Computed values

transition-state theory on rev-vdW-DF2//r2SCAN+rVV10 predicts that the reaction C5H9O2* → C4H9* + CO2 at a full inhibitor layer of pivalic acid (bound by tBuCOOH → C5H9O2* + ½ H2; 3.9 per nm²) on bare TiN(100) (1.78 nm² cell) (remark: r2SCAN+rVV10 missed its lab check on layers' densities and losses; from a constrained structure, not a true saddle; its electronic state is in doubt; the path was followed in a higher electronic state; the saddle may be that of another motion; with estimated vibrations) has a Arrhenius activation energy of the forward reaction (250 °C) of 3.13 eV, a log10 of the rate constant of the forward reaction in s⁻¹ (250 °C) of -16.8 and a log10 of the reverse rate constant in s⁻¹ (250 °C) of 5.7.
optB88-vdW//r2SCAN+rVV10 predicts that the reaction O-H* + MoCl5 → O-MoCl4* + HCl at a full inhibitor layer of phenol (bound by phenol + OH* → C6H5O* + H2O; 4.1 per nm²), less one molecule per cell, on a-SiO2 slab with 4.1 surface OH per nm² (1.45 nm² cell) (remark: not checked against measurements; one patch of a glass that a learned potential made; the slab has a lower form) has a transition-state energy (relative to the separated reactants) of 1.47 eV, an activation barrier (from the adsorbed state) of 2.34 eV, a shift of the transition-state energy by the inhibitor (inhibited less uninhibited surface, each at its best site) of 2.09 eV, a reaction energy (from the separated reactants to the adsorbed products) of 1.16 eV and a reaction energy (from the separated reactants to the separated products) of 0.96 eV.
transition-state theory on HSE06-D3(BJ)//r2SCAN+rVV10 gives GeCl4 adsorbed on a-HfO2 slab with 6.7 surface OH per nm² (1.19 nm² cell) (remark: not checked against measurements; one patch of a glass that a learned potential made) a Arrhenius activation energy of molecular desorption (250 °C) of 1.32 eV, a log10 of the rate constant of molecular desorption in s⁻¹ (150 °C) of 2.1, a log10 of the rate constant of molecular desorption in s⁻¹ (250 °C) of 5.1, a log10 of the rate constant of molecular desorption in s⁻¹ (350 °C) of 7.2 and a log10 of the rate constant of molecular desorption in s⁻¹ (450 °C) of 8.6.
transition-state theory on rev-vdW-DF2//r2SCAN+rVV10 gives tricarbonyl(trimethylenemethane)ruthenium adsorbed on a full inhibitor layer of 1-octanethiol (bound by OctSH → C8H17S* + ½ H2; 5.7 per nm²) on bare Ru(0001) surface (1.57 nm² cell, gas at 10 Pa) (remark: not checked against measurements; with estimated vibrations) a log10 of the equilibrium fractional coverage by the intact molecule, ignoring reactions (250 °C) of -12.0.